First-principles data

| formula | case | functional | smallest Bi bond length, most stable domain-wall configuration [angstrom] | net Bader charge of Bi at its preferred position at the wall [e] | shortest Bi bond length in the preferred domain [angstrom] | q_Bader(Bi) in the preferred domain [e] |
|---|---|---|---|---|---|---|
| Bi on the Hf sublattice at the 180° domain boundary on (010) in polar orthorhombic Hf₀.₅Zr₀.₅O₂ (Pca2_1, No. 29) | with the tetragonal pattern reversed and the polar layers in register, which is locally Pbca, cations ordered in planes that alternate along c, charge -1, defect at (0, 0, 0) of the non-polar parent's cell, one defect per 53 Å² of wall | r2SCAN+rVV10 | 2.21 | 2.04 | 2.19 | 2.05 |